ordered CdS₀.₇₅Te₀.₂₅ [Cm]
functional: PET-OMAD-S+D3(BJ) (machine-learned potential)
bulk modulus: 58 GPa

ordered Ba₀.₅Ca₀.₅SrZnBi₂ [Cm]
functional: PET-OMat-S+D3(BJ) (machine-learned potential)
transverse speed of sound in a polycrystal: 1.529 km/s
elastic Debye temperature: 158.5 K